Q: What does vdW-DF3-opt1 give for neutral Ta on the Ti site in Hf2TiTaN (space group P4/mmm, No. 123) (30-atom cell, μ_i = μ_i(pure element)) (remark: doubtful: it includes the strain energy of another functional's geometry)?
A: The defect formation energy is 0.49 eV.

Q: What does GGA-PBEsol give for Ca3PbH2 (space group Cmcm, No. 63)?
A: The formation energy from the elements is -0.64 eV atom⁻¹.

Q: What does HSEsol give for the (110) surface of MnCoGa (space group I4mm) (8.3 Å film)?
A: The calculated band gap is 0.00 eV.

Q: What does AM05 give for a (10-10) slab of TaWCo4 (space group P-3m1, No. 164) (thickness t = 8.1 Å)?
A: The calculated band gap is 0.00 eV.

Q: What does HSE give for the (100) surface of Ga2BAs3 (space group I-4m2) (3.8 Å film)?
A: The ionization potential is 5.32 eV.

Q: What does HSE give for neutral Ag on the Pd site in Ca2Pd3Ag (space group R-3m, No. 166) (24-atom supercell)?
A: The density of states within about 0.4 eV of the Fermi energy is 0.296 states/eV per atom.

Q: What does HSE give for a (001) slab of PdGeBi (space group C2/m, No. 12) (thickness t = 15.0 Å)?
A: The density of states within about 0.2 eV of the Fermi energy is 0.374 states/eV per atom.

Task: estimate the HSE result for a (100) slab of Sn2SiGe3 (space group I-4m2, No. 119) (hydrogen-terminated film, 6.3 Å thick).
Answer: calculated minimum vertical band gap 1.438 eV

Q: What does HSE give for Rb2NiBr5 (space group I4mm)?
A: The maximum local spin moment is 1.146 μB.

Task: estimate the GGA-PBEsol result for a (10-11) slab of Zr5C4 (space group R-3m, No. 166) (thickness t = 8.6 Å).
Answer: density of states within about 0.2 eV of the Fermi energy 0.739 states/eV per atom

Q: What does MGGAC give for Ta-site W (site 2 of 4) in Ta7Mo (space group P2/m, No. 10) (on 1 of 28 sublattice sites)?
A: The density of states within about 0.4 eV of the Fermi energy is 1.080 states/eV per atom.

Task: estimate the MACE-MPA-0 (machine-learned potential) result for the (100) surface of YPd2Si (space group Pnma) (3.6 Å film).
Answer: surface energy per unit area 1.50 J m-2